Pca2₁ HfO2 with 6.25% Er on cation sites, compensated by vacancies on 1.56% of O sites (0 GPa, Hf30Er2O63 quasirandom supercell, single configuration) was studied in r2SCAN (remark: not checked against measurements), where its Hill bulk modulus equals 214 GPa and its Hill shear modulus equals 108 GPa.
an antiparallel bilayer of WS2 in AbA CbC stacking (site order: bottom to top, uppercase = anion) was studied in optB86b-vdW (remark: not checked against measurements), where its valence band maximum relative to the vacuum above equals -5.560 eV and its conduction band minimum relative to the vacuum above equals -4.055 eV.
Within r²SCAN+rVV10, H2 adsorbed on a full inhibitor layer of (dimethylamino)trimethylsilane (bound by SiMe3(NMe2) → SiC5H14N* + ½ H2; 2.0 per nm²) on bare Mo(110) surface (slab cell with a surface area of 1.54 nm²) (remark: this method missed its lab check on layers' densities and losses) is found to have a molecular adsorption energy (negative if bound) of -0.23 eV.
A Zn atom (neighbours O at 1.87, 1.87 and 1.89 Å; nearest metal Zn at 3.10 Å; 2.71 Å from the defect) at an O vacancy (charge +2; the missing O was bonded to 1 In and 3 Zn; nearest metals Zn at 2.0 Å, Zn at 2.3 Å, In at 2.6 Å, Zn at 2.7 Å and Zn at 3.3 Å) in indium zinc oxide (amorphous, 1 In per 3 Zn) was studied in HSE06 on r²SCAN geometries (remark: such values missed their lab check; a learned potential made the glass), where its quadrupole coupling C_Q of ⁶⁷Zn equals 57.7 MHz and its field-gradient asymmetry η equals 0.04.
Within PBE0-D3(BJ)//ωB97X-D3(BJ), gaseous CrS3 (name: chromium trisulfide) (remark: not checked against measurements) is found to have a vertical ionization energy of 9.33 eV, an adiabatic ionization energy (the cation is rearranged) of 7.27 eV and an adiabatic electron affinity of 3.60 eV.
layered hexagonal (held flat) GaN with Ca on 25% of the cation sites and Ta on 12.5% of the cation sites (stress-free, one quasi-random Ga30Ca12Ta6N48 cell) was studied in r²SCAN+rVV10, where its mean Bader charge of Ga equals 1.64 e, its mean Bader charge of Ta equals 2.51 e, its mean Bader charge of Ca equals 1.43 e and its mean Bader charge of N equals -1.69 e.
Within r2SCAN, a Si dangling bond (backed by two Ge and one Si) with Al in place of the Si near the interface of HfO2/SiO2 on Si0.75Ge0.25(001) strained to Si (0.6 Å into the Si0.75Ge0.25 from interface 4, the lower (001) face of Si0.75Ge0.25 against SiO2) (remark: one site in one model; one charge is only metastable; the same calculation in HSE06 missed its lab check) is found to have a transition level above valence band of Si0.75Ge0.25 (0/-1) of 0.75 eV.
Ag migration by the interstitial mechanism in Ta (Im-3m) was studied in optB86b-vdW on r²SCAN geometries (remark: not checked against measurements; activation energies built on it missed their lab check), where its migration barrier (in all three dimensions) equals 0.11 eV.